Computed values

Formula, Case, Theory, Remark, "Transition-state level on the energy profile, with the gas-phase reactant as zero [eV]"
the reaction CH3CH2I* → C2H5* + I* on Ru(0001) precovered with 5.9 CH3 per nm², 1.02 nm² cell, optB88-vdW//rev-vdW-DF2, the same calculation in rev-vdW-DF2 missed its lab check on clean surfaces' barriers; any barrier to entering the layer is left out, -0.92
Mo(CH2CHCHCH2)3* → Mo(CH2CHCHCH2)2(CH2CHCCH2)* + H* on Mo(110) already carrying 9.1 × 10¹⁴ CO/cm², simulation cell of 1.75 nm² in the surface plane, optB88-vdW//rev-vdW-DF2, the same calculation in rev-vdW-DF2 missed its lab check on clean surfaces' barriers; any barrier to entering the layer is left out, 0.21